Calculated properties

## calcium hafnium germanide (CaHf4Ge4) (space group P2_1/c)
DFT (r2SCAN) results
formation energy: -0.72 eV per atom

## bismuth scandium oxide (BiSc2O2) (space group I4/mmm)
DFT (r2SCAN) results
formation energy: -2.77 eV per atom

## Li2Pd2Cu intermetallic (space group I4/mmm)
DFT (r2SCAN) results
formation energy: -0.26 eV per atom

## Y5Ru3 intermetallic (space group P4/mmm)
DFT (r2SCAN) results
formation energy: -0.32 eV per atom

## Al3CuSi2O10 (space group Pca2_1), spin-unpolarized
DFT (r2SCAN) results
formation energy: -2.71 eV per atom

## CuCdAl2Si3BN8 (space group Pc)
hybrid DFT (HSE06) results
formation energy: -0.90 eV per atom

## sodium fluoride (NaF) (space group P6_3/mmc)
r²SCAN+rVV10 results
formation energy: -2.96 eV per atom
expt.: NaF (villiaumite, Fm-3m): formation enthalpy = -573.6 kJ/mol, or -2.972 eV/atom (298 K)

## rubidium barium rhenium oxide (RbBa2ReO6) (space group P2_1/c)
DFT (r2SCAN) results
formation energy: -2.46 eV per atom